r2SCAN+D4 run on CuS₂ (copper disulfide) (#205) (remark: doubtful: it includes the strain energy of another functional's geometry) finished: ΔE_f = -0.27 eV atom⁻¹
DFT (PBE) run on GaAlInH₉ (#156) finished: ΔE_f = 0.23 eV atom⁻¹
PET-MAD-S 1.6 (machine-learned potential) run on ordered SnS₀.₅Se₀.₅ (#31) finished: ΔE_f = -0.48 eV atom⁻¹
DFT (PBEsol) run on Sn₂Si₆Ge₃C₅ (#44) (remark: doubtful: it includes the strain energy of another functional's geometry) finished: ΔE_f = 0.56 eV atom⁻¹